Computed values

Within HSE06, W3SnS7Se in P3m1 is found to have a calculated smallest direct gap of 1.334 eV. Within vdW-DF-C09, tetragonal iron cobalt nitride (Fe<sub>2</sub>Co<sub>2</sub>N) in P4/mmm (at 10 gigapascals) is found to have a density of states within about 0.2 eV of the Fermi level of 0.961 states/eV per atom, a spin polarisation near the Fermi level of -23.43 % and a largest spin moment on one atom of 2.191 μB.